formula, symmetry, system, method, remark, result
Nb2WMoSe8, P1, -, hybrid DFT (HSE06), -, density of states within about 0.4 eV of the Fermi level 0.358 states/eV per atom
C1 Si3 Sn1, Imm2, -, hybrid DFT (HSE06), -, density of states within about 0.4 eV of the Fermi level 0.038 states/eV per atom
damiaoite (PtIn2), -, "Ga replacing In, 6.25% Ga", DFT (r2SCAN), -, density of states within about 0.4 eV of the Fermi level 0.401 states/eV per atom
D0c Pt3Al, -, "Fe replacing Al, 1 in 8", DFT (r2SCAN), -, density of states within about 0.4 eV of the Fermi level 0.513 states/eV per atom; spin polarisation near the Fermi level -0.22 %; largest spin moment on one atom 3.654 μB
La1 N4 Ta2, Cmcm, -, optPBE-vdW, -, density of states within about 0.4 eV of the Fermi level 0.177 states/eV per atom
Mo2 Nb3 W1, Cmmm, "neutral Nb vacancy (next to 4 Nb and 4 W), 24-atom cell", HSE12, -, density of states within about 0.4 eV of the Fermi level 0.621 states/eV per atom
Ga3 La2 Pd4 Si1, C222, "Cd replacing Ga (4-fold site), 1 in 9", optB88-vdW, -, density of states within about 0.4 eV of the Fermi level 0.583 states/eV per atom
Au1 Ga3 Pd4 Sr2, P-4m2, -, HSE12s, -, density of states within about 0.4 eV of the Fermi level 0.388 states/eV per atom
Al2 Mg1 Pt2, Pmmn, -, DFT (r2SCAN), -, density of states within about 0.4 eV of the Fermi level 0.385 states/eV per atom
Nb5Se2, I4/mmm, "Ta substituting for Nb (8-fold site), 1 in 25", HSE06+D3(BJ), -, density of states within about 0.4 eV of the Fermi level 0.543 states/eV per atom
Au2 Cu4 Pd1 Sn5, P3m1, "Li replacing Cu (site 1 of 4), 1 in 12", DFT (r2SCAN), -, density of states within about 0.4 eV of the Fermi level 0.383 states/eV per atom
Al3 Ru1 Ta2, P6_3/mmc, -, HISS, -, density of states within about 0.4 eV of the Fermi level 0.488 states/eV per atom
Au4 Mg2 Pd1 Zn1, P4/mmm, "Ga replacing Au, 1 in 16", DFT (PBEsol), doubtful, density of states within about 0.4 eV of the Fermi level 0.290 states/eV per atom
Fe2 La1, Fd-3m, -, DFT (r2SCAN), -, density of states within about 0.4 eV of the Fermi level 0.840 states/eV per atom; spin polarisation near the Fermi level -40.63 %; largest spin moment on one atom 2.667 μB
Al4 Pt1 Rh3, P4/mmm, "neutral Pt antisite on the Al site (next to 8 Rh), 32-atom cell", MGGAC, -, density of states within about 0.4 eV of the Fermi level 0.371 states/eV per atom
Sc3SiC, Pm-3m, -, WC, -, density of states within about 0.4 eV of the Fermi level 0.443 states/eV per atom
Hf6 In2 N1, Fm-3m, "neutral In vacancy, 36-atom cell", hybrid DFT (HSE06), -, density of states within about 0.4 eV of the Fermi level 0.691 states/eV per atom
Co4 Cu1, P-6m2, "Ag replacing Cu, 12.5% Ag", DFT (PBEsol), -, density of states within about 0.4 eV of the Fermi level 0.946 states/eV per atom; spin polarisation near the Fermi level -49.28 %; net spin moment of the cell 49.92 μB; largest spin moment on one atom 1.619 μB
Ag1 Au9 Mg2, P4/mmm, -, DFT (PBEsol), -, density of states within about 0.4 eV of the Fermi level 0.304 states/eV per atom
Ge2 Ir1 Mg1 Sr1, I-4m2, -, r²SCAN+SOC, -, density of states within about 0.4 eV of the Fermi level 0.515 states/eV per atom
S3 Zr2, R-3, -, DFT (LDA), -, density of states within about 0.4 eV of the Fermi level 0.465 states/eV per atom
Ga1 Pt4 Si1, P4/mmm, "neutral Si vacancy, 24-atom cell", DFT (r2SCAN), -, density of states within about 0.4 eV of the Fermi level 0.318 states/eV per atom
SrZnBi2, I4/mmm, "neutral Sr vacancy, 32-atom cell", DFT (r2SCAN), -, density of states within about 0.4 eV of the Fermi level 0.280 states/eV per atom
Sr4Zn3Ga, Pmm2, -, HSE12, -, density of states within about 0.4 eV of the Fermi level 0.615 states/eV per atom
rock-salt ScN, -, -, hybrid DFT (HSE06), -, density of states within about 0.4 eV of the Fermi level 0.002 states/eV per atom
Pd3 S2 Sb2, I2_13, "neutral Sb vacancy, 28-atom cell", hybrid DFT (HSE06), -, density of states within about 0.4 eV of the Fermi level 0.230 states/eV per atom
Cu3 Sb1 Te4, I-42m, "Ag replacing Cu (site 2 of 2), 1 in 12", HISS, -, density of states within about 0.4 eV of the Fermi level 0.131 states/eV per atom
Ga2 Mg5, C2/c, "Al replacing Ga, 1 in 8", DFT (PBEsol), -, density of states within about 0.4 eV of the Fermi level 0.341 states/eV per atom
MoSi2-type Ti2Pd, -, "Mo replacing Ti, 1 in 18", optB86b-vdW, -, density of states within about 0.4 eV of the Fermi level 0.881 states/eV per atom
Ba1 La2 Zn3, P4/mmm, "neutral Zn vacancy (13-fold site), 24-atom cell", DFT (PBEsol), -, density of states within about 0.4 eV of the Fermi level 0.954 states/eV per atom
MgYCu, C2/m, "Sn substituting for Mg, 1 in 12", DFT (PBEsol), -, density of states within about 0.4 eV of the Fermi level 0.733 states/eV per atom
Hg1 Se6 Sn5, C2/m, "Bi replacing Sn (site 1 of 3), 1 in 15", BEEF-vdW, -, density of states within about 0.4 eV of the Fermi level 0.275 states/eV per atom